DFT results

According to r²SCAN, Sr,W-codoped polar orthorhombic HfO2 (Pca2₁) with 3.12% Sr and 3.12% W on the cation sites (no applied stress, random alloy modelled by one Hf30SrWO64 SQS, single-domain, axis convention: 1 the longest axis, 3 parallel to P on the fluorite-referenced branch) (remark: not checked against measurements) has an elastic stiffness constant C44 of 91 GPa, an elastic stiffness constant C55 of 83 GPa and an elastic stiffness constant C66 of 126 GPa.